{"formula": "Ga2InP2As", "sg": "P3m1", "case": "pressurized to 6 GPa", "xc": "GW (G₀W₀@PBE)", "calculated lowest direct bandgap [eV]": 1.323}